First-principles data

the bimolecular gas-phase exchange TiHI3 + BH3 → TiH2I2 + BH2I was studied in ωB97X-D3(BJ), where its d(Ti-I) for the reacting bond of reactant 1 equals 2.49 Å, its MBO of the reacting Ti–I bond in reactant 1 equals 1.28, its Ti Hirshfeld charge (first reactant) equals 0.24 e, its length of the boron–hydrogen bond that reacts in the second reactant equals 1.20 Å, its Mayer bond order of the reacting B-H bond in the second reactant equals 0.98 and its Hirshfeld (stockholder) charge of boron in the second reactant equals 0.18 e.